DFT results

Ti4AuInN2 in No. 187, Sn dopant on an In site (Sn(In)), 1 in 4; DFT-r2SCAN; electronic DOS in a window of about ±0.4 eV centered on the Fermi energy: 0.491 states/eV per atom
AuF2 (gold difluoride) in No. 64, Cu dopant on an Au site (Cu(Au)), 1 in 8; rVV10; electronic DOS in a window of about ±0.4 eV centered on the Fermi energy: 0.299 states/eV per atom; total magnetization of the cell: 0.000 Bohr magnetons; maximum local spin moment: 0.521 Bohr magnetons
TaRhSi in No. 62, Ag dopant on a Rh site (Ag(Rh)), 25% Ag; DFT-HSE06; electronic DOS in a window of about ±0.4 eV centered on the Fermi energy: 0.325 states/eV per atom
AuInSn in No. 131; DFT-r2SCAN; electronic DOS in a window of about ±0.4 eV centered on the Fermi energy: 0.341 states/eV per atom
AgCu3 in No. 123, Zn dopant on an Ag site (Zn(Ag)), 25% Zn; DFT-r2SCAN; electronic DOS in a window of about ±0.4 eV centered on the Fermi energy: 0.280 states/eV per atom
La2CuIn7 in P4mm, Pd substituting for Cu, 1 in 4; DFT-HSE06; electronic DOS in a window of about ±0.4 eV centered on the Fermi energy: 0.309 states/eV per atom
AgRh3Ni3Pt2 in Cm; DFT-HSE06; electronic DOS in a window of about ±0.4 eV centered on the Fermi energy: 0.446 states/eV per atom; spin polarization near the Fermi level: -46.12 %; maximum local spin moment: 1.345 Bohr magnetons; E_mix (ref. AgRh3Pt5 and AgRh3Ni5, both Fmm2): -91.71 meV/atom
Sc6InAl5 in No. 71; DFT-r2SCAN; electronic DOS in a window of about ±0.4 eV centered on the Fermi energy: 0.500 states/eV per atom
Fe5Co3B8 in No. 6; DFT-PBEsol; electronic DOS in a window of about ±0.4 eV centered on the Fermi energy: 0.708 states/eV per atom; spin polarization near the Fermi level: -54.31 %; maximum local spin moment: 1.198 Bohr magnetons
Hf2O in Pnnm, N substituting for O, 1 in 8; r2SCAN+D3(BJ); electronic DOS in a window of about ±0.4 eV centered on the Fermi energy: 0.350 states/eV per atom
BiGaSnTe in R3m, neutral Bi vacancy, 28-atom cell; rVV10; electronic DOS in a window of about ±0.4 eV centered on the Fermi energy: 0.252 states/eV per atom
Ta3Mo2Rh in No. 123, Cr dopant on a Mo site (Cr(Mo)), 1 in 8; DFT-PBEsol; electronic DOS in a window of about ±0.4 eV centered on the Fermi energy: 0.661 states/eV per atom